First-principles data

[In(H2P2O7)(H2O)5]⁺ dissolved in water, octahedral, singlet, ligand bound by 1 phosphoryl O, protonated at phosphoryl O ×2; ligand, in any protonation state: pyrophosphate by B3LYP-D4/C-PCM with no outer waters → highest ν_harm 3799 cm⁻¹
beta-Si3N4, Mg–Si defect pair (Mg_Si–Si_N), charge -2, C1 but nearly Cs symmetry, local vibrational mode: the highest of 4 found about its light atoms, mostly of atoms other than the defect's Mg by PBEsol at r2SCAN's lattice (remark: further local modes may be missing) → harmonic frequency ω 1196 cm⁻¹
HCO* → CH* + O* on Rh(111) already carrying 4.0 × 10¹⁴ CHC/cm², 1.01 nm² cell by harmonic transition-state theory on RPBE//rev-vdW-DF2 (remark: the surface itself rearranges; counts from the reactant's rearranged layer) → log10 of the backward rate constant in site⁻¹ s⁻¹ at 300 °C and unit coverages -3.3
tetragonal HfSiO4 (I41/amd), N–vacancy defect pair (N_O–V_O), charge +2, spin 1/2, about Cs symmetry, nucleus: N with 1 Si at 1.77 Å and 2 Hf at 2.20 to 2.26 Å, part of the defect and with the most spin by PBEsol on HSE06 geometries → ¹⁴N isotropic hyperfine coupling constant 19.4 MHz, dipolar hyperfine coupling T of ¹⁴N (A∥ = A_iso + 2T) 35.7 MHz, ¹⁴N NQCC 4.83 MHz, local spin population from Voronoi analysis 0.789 electrons
aqueous cleavage of the Si-N bond of Si(OPO(OH)2)(OH)2-NHSiH3 (a cluster model of nitride in phosphoric acid) by OH⁻, 3 further explicit waters, etchant at 1 mol/L, associative path by r2SCAN-D4/SMD//B3LYP-D4 (remark: this method missed its lab check; the change with temperature is unreliable; ωB97M-V's Si-N barriers are far below those from measured etch rates) → log10 of the Eyring rate constant per bond (s⁻¹) at 80 °C and 1 M etchant 4.1
gaseous AuMe3(PH3) by PBE0-D3(BJ) → dipole moment of the molecule, μ 3.62 D, HOMO energy, E_HOMO -6.40 eV, computed HOMO–LUMO gap 5.72 eV, zero-point vibrational energy (ZPVE) 357.9 kJ mol⁻¹, S°_298 433 J/(mol K), wavenumber of the strongest IR-active mode in the harmonic approximation 1005 cm⁻¹
amorphous In-Ga-Zn oxide (In:Ga:Zn = 2:1:1), In atom (neighbours O at 2.16, 2.17, 2.20, 2.21, 2.28 and 2.29 Å; nearest metal Zn at 3.09 Å; 4.8 Å from the defect) at an O vacancy (charge +1; the missing O was bonded to 1 Ga and 2 Zn; nearest metals Ga at 1.8 Å, Zn at 2.0 Å, Zn at 2.8 Å, Zn at 3.0 Å and Zn at 3.3 Å) by HSE06 on r2SCAN geometries (remark: a learned potential made the glass; this form is never the stable one in HSE06) → l = 0 component of the spin population in the atom's PAW augmentation sphere 0.001 electrons, p-electron spin moment of the atom within its PAW sphere 0.001 electrons, d contribution to the atomic spin moment inside the PAW sphere 0.001 electrons
alpha-GaN, As substituting for N, net spin 1 μB at charge +1 and 0 μB at charge 0 by r2SCAN (remark: such values missed their lab check) → effective harmonic phonon energy of the q = +1 potential energy curve in the +1/0 configuration coordinate diagram 30 meV, Franck–Condon shift dFC in charge state 0, from the geometry of charge state +1 0.33 eV, electron–phonon coupling strength (Huang–Rhys factor) in charge state 0, from the geometry of charge state +1 6.6, effective harmonic phonon energy of the q = 0 potential energy curve in the +1/0 configuration coordinate diagram 38 meV, PL FWHM (0 K, electron capture, initial charge +1) 0.35 eV
formation of the AlH2⁺/H⁻ ion pair in electron collisions with free AlH3 molecules by r2SCAN-D4//ωB97X-D3(BJ) (remark: not checked against measurements) → thermochemical threshold at 0 K 10.02 eV
amorphous phase of InGaZnO4 (270 K/ps quench), O atom (neighbours Ga at 1.91 Å (which has 3 O), Zn at 1.99 Å (4 O), Zn at 2.06 Å (5 O), Zn at 2.12 Å (5 O); 2.01 Å from the defect) at an O vacancy (charge +1; the missing O was bonded to 2 In and 1 Ga; nearest metals Ga at 1.3 Å, In at 2.3 Å, In at 3.0 Å, Zn at 3.1 Å and Zn at 3.6 Å) by LAK on r2SCAN geometries (remark: a learned potential made the glass; it may ionize in a larger cell; this form is never the stable one in HSE06) → l = 0 component of the spin population in the atom's PAW augmentation sphere 0.008 electrons, p-electron spin moment of the atom within its PAW sphere 0.066 electrons
baddeleyite-type HfO2, Co substituting for Hf, charge +1, spin 1, about C1 symmetry, nucleus: Hf with 7 O at 2.03 to 2.37 Å, 4.1 Å from the atom with the most spin by DD-PBE0 on HSE06 geometries (remark: a lower, rearranged state exists; the ground state is unsure) → local spin population from Voronoi analysis -0.008 electrons
F + Ni system (two neutral atoms in free space), lowest electronic state found, spin-unrestricted by scalar-relativistic r2SCAN → ⟨S²⟩ at 0.9 Å 0.75, ⟨S²⟩ at 1 Å 0.76, ⟨S²⟩ at 1.1 Å 0.76, ⟨S²⟩ at 1.2 Å 0.76, ⟨S²⟩ at 1.3 Å 0.79, ⟨S²⟩ at 1.4 Å 0.84
zinc-blende GaP (F-43m), interstitial Ga, charge 0, spin 1/2, about Cs symmetry, nucleus: Ga with 3 P at 2.30 to 2.43 Å and 1 Ga at 2.67 Å, part of the defect and with the most spin by HSE06 (remark: this charge is never the stable one; the state is in doubt) → local spin population from Voronoi analysis 0.359 electrons, local s-channel spin population (PAW-sphere projection) 0.112 electrons, atomic p spin population ρp (PAW sphere) 0.193 electrons, integrated d spin density inside the atomic PAW sphere 0.005 electrons
LiPd2Tl (I4/mmm), r2SCAN structure by r2SCAN + Boltzmann transport with a constant mean free path (remark: this method missed its lab check; the mean Hall coefficient's sign depends on the scattering that is assumed; the bands' parts of the mean Hall coefficient nearly cancel, so unequal scattering could change even its sign; so anisotropic that a polycrystal's value can lie far from the mean) → low-field Hall coefficient R0 for H ∥ a at T = 295 K -0.873 ×10⁻¹⁰ m³/C, 295 K low-field ordinary Hall coefficient (B along c, electrons negative, holes positive) 1.81 ×10⁻¹⁰ m³/C, directional mean of the ordinary Hall coefficient for ωcτ ≪ 1 at 295 K (RH < 0 for electrons) 0.022 ×10⁻¹⁰ m³/C
clean (0001) face of Al2O3 in the alpha phase, O atom (bonded to H and C) of intact adsorbed HCOOH, coverage 0.73 per nm² by r2SCAN on r2SCAN+rVV10 geometries (remark: at best metastable, as a reacted form is lower; less sure, as electrons probably drifted into a level that the hole pulls down) → Bader atomic charge q(O) in the core-hole final state, hole charge counted -0.70 e, Bader electron gain ΔN of the adsorbate in response to core ionization (overestimates the transferred charge) 0.30
CH3CH(CH3)NCHCH/NiSi(111) with mixed Ni/Si termination by rev-vdW-DF2 (remark: this method missed its lab check) → formation energy taking CH4(g), NH3(g) and H2(g) as reference states 2.86 eV
hexagonal TaN (P-6m2), O randomly substituted for N, 2.9 per 100 lattice sites, or 6% of the N sites by r2SCAN on PBEsol geometries → Fermi-level DOS per atom 0.064 states/(eV atom)
amorphous In-Ga-Zn oxide (In:Ga:Zn = 2:1:3), O atom (of those within 4 Å) whose 1s level changes most at an O vacancy (charge +2) by HSE06 ΔSCF on r2SCAN geometries (remark: not checked against measurements; a learned potential made the glass; some sites include a lasting rearrangement of the glass) → 1σ width of the O 1s core-level shift (CLS) distribution for 8 sites 0.49 eV
rutile TiO2, (001) film at -0.5% biaxial strain, space group P42/mnm, the ideal rutile cell's axes a ≤ b by LDA (remark: the same calculation in r2SCAN+rVV10 missed its lab check; r2SCAN+rVV10 missed a lab check of how strain shifts anatase's soft mode; undoped rutile TiO2 comes out much too soft) → soft-mode frequency along the a axis 138 cm⁻¹, soft-mode frequency along the b axis 138 cm⁻¹, soft-mode frequency along the c axis 133 cm⁻¹, ratio of the soft-mode dielectric strength to the ionic permittivity along a 0.97, soft-mode share of the b-axis lattice permittivity 0.97, relative weight of the soft mode in the phonon part of the permittivity (E ∥ c) 1
a-In-Ga-O (cation ratio In:Ga = 2:1), O atom (bonded to 3 In and 1 Ga at 2.09 to 2.32 Å), defect-free, quenched sample 2 by r2SCAN with semicore states (remark: such values missed their lab check; a learned potential made the glass) → ¹⁷O quadrupolar coupling constant C_Q 1.37 MHz
cubic Ru (Fm-3m), cleavage fracture on (111) planes, cut between atomic planes 2.19 Å apart by r2SCAN → broken-bond density 48.4 per nm², longitudinal elastic constant normal to the plane 673 GPa
transfer of one nitrogen atom from adsorbed MoNBr3 to the Mo/N-terminated β-Mo2N(001) surface to leave adsorbed MoBr3 by optB88-vdW//rev-vdW-DF2 (remark: the same calculation in rev-vdW-DF2 missed its lab check; the barrier may be far too high, as the path may not begin at the reactant's lowest pose; a reactant or product has no intact minimum) → activation energy (Ea) relative to the adsorbed reactant state 1.51 eV
amorphous In-Ga-Zn oxide (In:Ga:Zn = 3:1:2), O atom (bonded to 3 In and 1 Ga; 3.06 Å from the defect) at an O vacancy (charge 0; the missing O was bonded to 1 In, 1 Ga and 2 Zn; nearest metals Ga at 1.7 Å, Zn at 1.8 Å, Zn at 1.9 Å, In at 2.6 Å and Ga at 3.3 Å) by LAK on r2SCAN geometries (remark: such values missed their lab check; a learned potential made the glass) → ¹⁷O quadrupolar coupling constant C_Q 2.91 MHz
the reaction Zr(CH3NCH2)(N(CH3)2)3* → Zr(N(CH3)2)3* + CH3NCH2* on Si-terminated ZrSi2(021) (axes c < a < b) by optB88-vdW//rev-vdW-DF2 (remark: this method puts whole depositions too far uphill) → reaction energy at infinite separation of the adsorbed species 0.13 eV
the gas-phase oxidative addition Ir(acac)(CO) + CH4 → IrH(acac)(CH3)(CO), acac: acetylacetonate by transition-state theory with Eckart tunneling on ωB97M-V//ωB97X-D3(BJ) (remark: this method missed its lab check on rates; in ωB97M-V at 300 °C it's limited by collisions, so only an upper bound; overstated, as the saddle lies below the reactants; may be far slower at low pressure) → log10 of the high-pressure-limit rate constant (cm³ molecule⁻¹ s⁻¹) at 100 °C -9.2, log10 of the high-pressure-limit rate constant (cm³ molecule⁻¹ s⁻¹) at 200 °C -9.2, log10 of the high-pressure-limit rate constant (cm³ molecule⁻¹ s⁻¹) at 300 °C -9.2, log10 of the high-pressure-limit rate constant (cm³ molecule⁻¹ s⁻¹) at 400 °C -9.1
Al/Ni-terminated NiAl(110) with Si in a subsurface interstitial position, 1.4 Si atoms/nm², most stable site 2.15 to 4.3 Å deep by rev-vdW-DF2 (remark: metastable, as a structure with a displaced host atom lies over 1 eV lower) → maximum displacement of the host atoms 1.15 Å, energy cost of distorting the host lattice 4.20 eV
W in place of one Cu atom 5.4 Å below the Cu(100) surface by BEEF-vdW on rescaled rev-vdW-DF2 geometries (remark: the same calculation in rev-vdW-DF2 missed its lab check on pure metals) → formation energy of substitutional W on the Cu site (referenced to the elemental solids) 2.13 eV
amorphous SiO2 with 4.1 OH groups per square nanometer, reaction O-H* + O-MoCl4* → (O)2MoCl3* + HCl (later ligand exchange; following O-H* + MoCl5 → O-MoCl4* + HCl; the grafted Mo is bonded to one O and one OH of the surface), 1.45 nm² cell by HSE06-D3(BJ)//r2SCAN+rVV10 with a ωB97M-V cluster correction (remark: r2SCAN+rVV10 missed its lab check on barriers; a higher saddle may lie on the way; one patch of a glass that a learned potential made) → forward reaction barrier, Ea,fwd 0.67 eV, energy barrier of the reverse surface reaction, from adsorbed products 0.05 eV, effective energy barrier including the desorption step (largest climb from any state to any later state) 0.84 eV
gas-phase electron-impact dissociative ionization Co(NH2) + e⁻ → NH2⁺ + Co + 2e⁻ by PBE0-D3(BJ)//ωB97X-D3(BJ) (remark: not checked against measurements) → thermochemical threshold at 0 K 13.80 eV
gas-phase reaction H2O + Si(NH2)4 → NH3 + Si(OH)(NH2)3, second reactant: a molecular model of an amino group; surface modeled: silicon nitride by ωB97M-V//ωB97X-D3(BJ) → Eckart tunneling coefficient of the highest-lying transition state at 100 °C 2, Eckart tunneling coefficient of the highest-lying transition state at 200 °C 1.5, Eckart tunneling coefficient of the highest-lying transition state at 300 °C 1.3, Eckart tunneling coefficient of the highest-lying transition state at 400 °C 1.2
polar orthorhombic (Pca21) ZrO2 with Ce on 6.25% of the cation sites, clamped to the polar phase's (001) plane at -2% biaxial strain, in its own lowest orientation, one quasi-random Zr30Ce2O64 cell by r2SCAN+rVV10 (remark: not checked against measurements) → minimum pseudocubic lattice parameter 4.986 Å, bpc (apc ≤ bpc ≤ cpc) 5.183 Å, largest of the three pseudocubic cell lengths 5.309 Å
fluorinated rutile GeO2(110), with 5.6 terminal F and 5.6 bridging F per nm², band of the skeletal bend at Ge bonded to two F and four O (mixed with the symmetric Ge-F stretch of F bonded to two Ge; 3 modes per cell), 1.1 nm² cell by r2SCAN+rVV10 (remark: not checked against measurements) → infrared intensity per cell for polarization perpendicular to the surface 74 km/mol